{"compound": "CoPt2Ni3 (11-20) surface", "space_group": "P3m1", "system": "slab thickness = 3.9 Å", "method": "DFT-r2SCAN", "surface energy γ [J/m^2]": 2.16}
{"compound": "ordered Mg0.75Cd0.25O", "space_group": "Pmn21", "system": "Ga_{Mg} defect (site 1 of 2), on 1 of 12 sublattice sites", "method": "rSCAN", "remark": "doubtful: it includes the strain energy of another functional's geometry", "substitutional energy [eV]": 2.49}
{"compound": "Mn6Ge2P", "space_group": "P-62m", "system": "(10-10) surface, 5.5 Å film", "method": "DFT-r2SCAN", "electronic density of states near the Fermi level (within about 0.2 eV) [states/eV per atom]": 0.617, "spin polarisation in the vicinity of the Fermi level [%]": -18.30, "largest atomic spin magnetic moment [μ_B]": 3.765}
{"compound": "VCr7", "space_group": "I4/mmm", "system": "(100) surface, 8.0 Å film", "method": "DFT-r2SCAN", "mean distance to the closest neighbouring atom [angstrom]": 2.390, "film thickness t from the outermost nuclear positions [angstrom]": 6.152, "separation of the closest pair of atoms [angstrom]": 2.365}
{"compound": "Te3SeO8", "space_group": "Pm", "method": "MACE-MPA-0+D3(BJ) (machine-learned potential)", "remark": "doubtful: it relaxed to a cell whose proportions differ from the given one's by over 8%", "largest normal-mode wavenumber at the simulation cell's Brillouin-zone center [cm⁻¹]": 802.1, "ΔE_mix vs. Pmc21 SeO2 and Pmc21 TeO2 [meV atom⁻¹]": 5.117}
{"compound": "Mg3La4Sc (110) surface", "space_group": "P4/mmm", "system": "slab thickness = 8.2 Å", "method": "DFT-r2SCAN", "remark": "doubtful: the cells may differ in a second way, such as a distortion that only some of them made, so their differences needn't come from the stated change", "electron work function [eV]": 3.14}
{"compound": "Ta4NbMo3", "space_group": "Pmmm", "system": "Nb_{Ta}[0] defect (next to 6 Mo, 2 Nb and 6 Ta), supercell size: 32 atoms", "method": "DFT-r2SCAN", "electronic density of states near the Fermi level (within about 0.4 eV) [states/eV per atom]": 0.917}
{"compound": "PdCu4Sb", "space_group": "F-43m", "system": "V_{Cu}[0] defect, supercell size: 24 atoms", "method": "EV93", "electronic density of states near the Fermi level (within about 0.4 eV) [states/eV per atom]": 0.437}